First-principles data

According to r2SCAN+rVV10, a shorted capacitor of tetragonal (P4mm) BaTiO3 (001) on SrO-ended SrRuO3(001) and under TiN(001) (17 cation planes thick, ending in TiO2, cubic perovskite SrRuO3 and rock-salt TiN strained to fit the film, abrupt single-domain model, polarized away from the top interface, planes counted from the interface that the polarization points away from) (remark: not checked against measurements; the top electrode is strained by up to 6.1%) has a mean cation Bader charge in cation plane 13 of 2.29 e, a mean cation Bader charge in cation plane 14 of 1.56 e, a mean cation Bader charge in cation plane 15 of 2.29 e, a mean cation Bader charge in cation plane 16 of 1.56 e and a mean cation Bader charge in cation plane 17 of 2.28 e.

According to r2SCAN+rVV10, a tetragonal P4mm PbTiO3(001) ferroelectric capacitor with Cr(001) electrodes under short-circuit boundary conditions (16 cation planes thick, ending in TiO2 below and PbO above, bcc Cr strained to fit the film, abrupt single-domain model, polarized away from the top interface, planes counted from the interface that the polarization points away from) (remark: not checked against measurements) has a mean cation Bader charge in cation plane 13 of 1.43 e, a mean cation Bader charge in cation plane 14 of 2.27 e, a mean cation Bader charge in cation plane 15 of 1.43 e and a mean cation Bader charge in cation plane 16 of 1.80 e.